optB88-vdW//rev-vdW-DF2 run on reaction 5 Mo((CH3)3CN)2(N(CH3)2)2(g) + 3/2 Si2Cl6(g) → Mo5Si3(s) + 10 CH3C(CH2)CH3(g) + 10 CH3NCH2(g) + 11/2 H2(g) + 5 N2(g) + 9 HCl(g) (remark: this method missed its lab check, putting depositions too far uphill) finished: ΔE_rxn (electronic) = 24.65 eV, ΔrG at 200 °C, pi = 1 bar for every gas = -2.51 eV, ΔrG at 300 °C, pi = 1 bar for every gas = -7.37 eV, ΔrG at 400 °C, pi = 1 bar for every gas = -12.24 eV
rev-vdW-DF2 run on reaction Hf(N(CH3)2)4(g) + SiH3Cl(g) → HfSi(s) + 4 CH3NCH2(g) + 3 H2(g) + HCl(g) (remark: this method missed its lab check, putting depositions too far uphill) finished: ΔE_rxn (electronic) = 5.63 eV, ΔrG at 200 °C, pi = 1 bar for every gas = 1.11 eV, ΔrG at 300 °C, pi = 1 bar for every gas = 0.31 eV, ΔrG at 400 °C, pi = 1 bar for every gas = -0.49 eV
r2SCAN+rVV10//rev-vdW-DF2 run on reaction MoO2(acac)2(g) + 7 CH3OH(g) → Mo(s) + 13/2 CO2(g) + 21/2 CH4(g), acac: acetylacetonate (remark: this method missed its lab check, putting depositions too far uphill) finished: ΔE_rxn (electronic) = -5.62 eV, ΔrG at 200 °C, pi = 1 bar for every gas = -11.63 eV, ΔrG at 300 °C, pi = 1 bar for every gas = -12.72 eV, ΔrG at 400 °C, pi = 1 bar for every gas = -13.80 eV
RPBE//rev-vdW-DF2 run on reaction Sc(acac)3(g) + SiCl4(g) → ScSi(s) + 9/2 C2H2(g) + 6 CO(g) + 4 H2(g) + 4 HCl(g), acac: acetylacetonate (remark: this method missed its lab check, putting depositions too far uphill) finished: ΔE_rxn (electronic) = 24.81 eV, ΔrG at 200 °C, pi = 1 bar for every gas = 11.02 eV, ΔrG at 300 °C, pi = 1 bar for every gas = 8.58 eV, ΔrG at 400 °C, pi = 1 bar for every gas = 6.14 eV
RPBE//rev-vdW-DF2 run on reaction 4 Ti(CH3)Cl3(g) + 3/2 (CH3)2NNH2(g) → TiN(s) + 3 TiCl4(g) + 1/2 HN(CH3)2(g) + CH3NCH2(g) + 2 CH3(g) + 2 CH4(g) + 1/2 NH3(g) (remark: this method missed its lab check, putting depositions too far uphill) finished: ΔE_rxn (electronic) = -1.66 eV, ΔrG at 200 °C, pi = 1 bar for every gas = -3.83 eV, ΔrG at 300 °C, pi = 1 bar for every gas = -4.22 eV, ΔrG at 400 °C, pi = 1 bar for every gas = -4.61 eV
RPBE//rev-vdW-DF2 run on reaction CoCp2(g) + 3 Al(C2H5)3(g) → CoAl(s) + 2 AlCp(g) + 6 C2H4(g) + 3 C2H6(g) + 3/2 H2(g) (remark: this method missed its lab check, putting depositions too far uphill) finished: ΔE_rxn (electronic) = 1.92 eV, ΔrG at 200 °C, pi = 1 bar for every gas = -3.77 eV, ΔrG at 300 °C, pi = 1 bar for every gas = -4.83 eV, ΔrG at 400 °C, pi = 1 bar for every gas = -5.86 eV
optB88-vdW//rev-vdW-DF2 run on reaction Cu(acac)2(g) + 3 Al(C2H5)3(g) → CuAl(s) + 2 Al(C2H5)2(acac)(g) + 5 C2H4(g) + 5/2 H2(g), acac: acetylacetonate (remark: this method missed its lab check, putting depositions too far uphill) finished: ΔE_rxn (electronic) = -1.30 eV, ΔrG at 200 °C, pi = 1 bar for every gas = -5.07 eV, ΔrG at 300 °C, pi = 1 bar for every gas = -5.72 eV, ΔrG at 400 °C, pi = 1 bar for every gas = -6.37 eV
rev-vdW-DF2 run on reaction NiCp2(g) + 10 NH3(g) → Ni(s) + 10 HCN(g) + 15 H2(g) (remark: this method missed its lab check, putting depositions too far uphill) finished: ΔE_rxn (electronic) = 19.19 eV, ΔrG at 200 °C, pi = 1 bar for every gas = 6.79 eV, ΔrG at 300 °C, pi = 1 bar for every gas = 4.93 eV, ΔrG at 400 °C, pi = 1 bar for every gas = 3.03 eV
r2SCAN+rVV10//rev-vdW-DF2 run on reaction MoI4(gas) + 8 SiH3Cl(gas) ⟶ MoSi2(solid) + 4 SiCl2(gas) + 2 SiI2(gas) + 12 H2(gas) (remark: this method missed its lab check, putting depositions too far uphill) finished: ΔE_rxn (electronic) = 6.54 eV, ΔrG at 200 °C, pi = 1 bar for every gas = 0.77 eV, ΔrG at 300 °C, pi = 1 bar for every gas = -0.29 eV, ΔrG at 400 °C, pi = 1 bar for every gas = -1.37 eV
optB88-vdW//rev-vdW-DF2 run on reaction 2 Ni(dmap)2(g) + SiH2I2(g) → Ni2Si(s) + 2 Hdmap(g) + 2 CH3N(CH3)CH2C(CH3)O(g) + H2(g) + I2(g), Hdmap: 1-dimethylamino-2-propanol, dmap: 1-dimethylamino-2-propoxide (remark: this method missed its lab check, putting depositions too far uphill) finished: ΔE_rxn (electronic) = 0.27 eV, ΔrG at 200 °C, pi = 1 bar for every gas = -2.77 eV, ΔrG at 300 °C, pi = 1 bar for every gas = -3.35 eV, ΔrG at 400 °C, pi = 1 bar for every gas = -3.94 eV
optB88-vdW//rev-vdW-DF2 run on the reaction CoH(PF3)4(g) + 1/2 H2O2(g) → Co(s) + 4 PF3(g) + H2O(g) (remark: this method missed its lab check, putting depositions too far uphill) finished: ΔE_rxn (electronic) = 0.34 eV, ΔrG at 200 °C, pi = 1 bar for every gas = -2.55 eV, ΔrG at 300 °C, pi = 1 bar for every gas = -3.11 eV, ΔrG at 400 °C, pi = 1 bar for every gas = -3.65 eV
r2SCAN+rVV10//rev-vdW-DF2 run on reaction TiCpCl3(g) + 3/2 Si2H6(g) → TiSi2(s) + CpH(g) + SiCl2(g) + 7/2 H2(g) + HCl(g) (remark: this method missed its lab check, putting depositions too far uphill) finished: ΔE_rxn (electronic) = 3.06 eV, ΔrG at 200 °C, pi = 1 bar for every gas = 0.67 eV, ΔrG at 300 °C, pi = 1 bar for every gas = 0.21 eV, ΔrG at 400 °C, pi = 1 bar for every gas = -0.25 eV